Calculated properties

SiH3 adsorbed on Ni-terminated δ-Ni2Si(100) (axes b < a < c) / rev-vdW-DF2 (remark: this method missed its lab check) / formation energy (against SiH4(g) and H2(g)): -1.87 eV